Within rev-vdW-DF2//r2SCAN+rVV10, the reaction O-SiMe3* + Si2Cl6 → O-Si(SiCl3)Cl2* + SiMe3Cl (inhibitor's displacement; following O-H* + SiMe3(NMe2) → O-SiMe3* + HNMe2; the grafted Si is bonded to one O of the surface; SiCl3 = trichlorosilyl) on α-cristobalite SiO2(101) with 4.9 single silanols per nm² (1.63 nm² cell) (remark: not checked against measurements) is found to have an activation energy from the adsorbed state of 2.83 eV, a TS energy vs. separated reactants of 2.28 eV, an energy barrier of the reverse surface reaction, from adsorbed products of 2.99 eV and an overall kinetic barrier for reaction and desorption (largest cumulative climb between any state and a later one) of 2.83 eV.
An O atom (of a hydroxyl; neighbours Zn at 1.99 Å (which has 5 O), Ga at 2.01 Å (5 O), Zn at 2.25 Å (4 O); H at 0.989 Å; 0.99 Å from the defect) at interstitial H (charge +1; as a hydroxyl; nearest metals Ga at 2.5 Å, Zn at 2.5 Å, Zn at 2.7 Å, Ga at 2.7 Å and Ga at 2.8 Å) in InGaZnO$_4$ in the amorphous state was studied in LAK ΔSCF on r2SCAN geometries (remark: a learned potential made the glass; includes a lasting rearrangement of the glass; without the cell's charged background, about 0.2 eV higher per unit of positive charge), where its O 1s XPS binding energy shift vs. the mean over O atoms in the defect-free film equals 1.15 eV.